First-principles data

When ruthenium (10-10) surface, bare before adsorption, with 2.2 × 10¹⁴ Br atoms/cm² adsorbed (surface unit cell of 0.92 nm²) is calculated with r2SCAN+rVV10 (remark: from a provisional projection; its electronic state is in doubt; r2SCAN+rVV10's magnetism here may be an artefact), the mean Br-Ru ICOHP (added Br bonded to 2 Ru) is -2.32 eV and the mean Br-Ru bond order ICOBI (added Br bonded to 2 Ru) is 0.38.
When the reaction C3H8(g) → CH(CH3)2* + H* (dissociative adsorption; CH(CH3)2 goes to the Al adatom and H to the N rest atom) at an adatom and the nearest rest atom (bare Al and bare N) on clean AlN(000-1) surface with aluminum adatoms in a (2×2) arrangement (surface cell area 1.00 nm²) is calculated with transition-state theory on RPBE//r2SCAN+rVV10 (remark: r2SCAN+rVV10 missed its lab check on barriers), the log10 of the rate of crossing the barrier in s⁻¹ (from the gas at 1 Torr, per free site, 1100 °C) is -2.6, the log10 of the rate of crossing the barrier in s⁻¹ (from the gas at 1 Torr, per free site, 1350 °C) is -1.8 and the log10 of the rate of crossing the barrier in s⁻¹ (from the gas at 1 Torr, per free site, 1600 °C) is -1.2.
We ran rev-vdW-DF2 on an ordered monolayer of the alcohol C4H10O (R-OH → RO* + H*, R = butyl, H* on a surface anion) on unpassivated (110) face of rutile-structured SnO2 (grafting density 4.66 molecules/nm², 2 per simulation cell) (remark: this kind of calculation missed its lab check; sensitive to the slab's thickness; such tilts were far too large; protons moved, so the layer isn't quite the equation's product) and found that its mean tilt of the tails from the surface normal is 27 degrees.
We ran HSE06 on a pair made of C incorporated on the Al sublattice and Zn incorporated on the Al sublattice in corundum (aluminium oxide) (charge +3, spin 3/2, about C3 symmetry, nucleus: O with 4 Al at 1.87 to 2.00 Å, 2.28 Å from the atom with the most spin, mean of 3 alike) (remark: a state with opposed spins is lower; the ground state is unsure) and found that its net p spin on the atom (in its PAW sphere) is 0.139 electrons.
When layered hexagonal (held flat) AlN with O on 6.25% of anion sites and compensating vacancies on 2.08% of cation sites (clamped to the wurtzite phase's (0001) plane at -3% biaxial strain, Al47N45O3 cell) is calculated with r2SCAN+rVV10 (remark: not checked against measurements), the lattice constant a is 3.011 Å and the lattice constant c is 4.580 Å.
When the gas-phase dissociative electron attachment e⁻ + Pt(CO)3(py) → Pt(CO)2(py)⁻ (as loosely held pieces) + CO (py: pyridine) is calculated with B2GP-PLYP-D3(BJ)//ωB97X-D3(BJ) (remark: not checked against measurements), the thermochemical threshold energy at 0 K is 0.17 eV.
When a Si atom (bonded to 3 O and C) of intact adsorbed Si(nPr)(OMe)3 on clean Mo(110) (adsorbed at a surface density of 0.65 × 10¹⁴ per cm²) is calculated with PBEsol ΔSCF on r2SCAN+rVV10 geometries (remark: its lab check passed, but had no case like this; at best metastable, as a reacted form is lower), the core-level Si 2p3/2 binding energy (from the Fermi level, calibrated to one measured line) is 103.04 eV.
When the Sb primary knock-on atom (PKA) in cubic gallium(III) antimonide [F-43m, no. 216] (primary knock-on atom with 4 bonds to Ga, given 13.1 eV of kinetic energy along [1 0.08 0.09], 55° from head-on with a bonded neighbor, aimed 1.6 Å wide of the Ga atom 4.8 Å ahead, one 144-atom simulation at 0 K) is calculated with RPBE on r2SCAN geometries (remark: not checked against measurements; the atoms were still rearranging at a trajectory's end), the energy stored in the relaxed damage is 1.25 eV.